Computed values

## amorphous InGaZnO4 of low density (5.53 g/cm³), Zn atom (bonded to 5 O; to 4 O without the defect; 2.62 Å from the defect) at interstitial H (charge +1; as a hydroxyl; nearest metals Ga at 2.4 Å, Ga at 2.6 Å, Zn at 2.6 Å, Zn at 2.9 Å and Ga at 3.0 Å)
r2SCAN results
remark: not checked against measurements; a learned potential made the glass; without the cell's charged background, about 0.2 eV higher per unit of positive charge; with the core hole its sign may differ
initial-state Zn 1s binding-energy shift (relative to its element's mean in the defect-free film): -0.21 eV
initial-state Zn 1s binding-energy shift (relative to the same atom without the defect): 0.33 eV